| formula | space group | theory | result |
|---|---|---|---|
| Zr3NbFe8 | R3m | r2SCAN | saturation magnetic polarisation Js 0.97 T; P(EF) 13 % |
| PbUBr6 | C2/c | r²SCAN+rVV10 | saturation magnetic polarisation Js 0.079 T |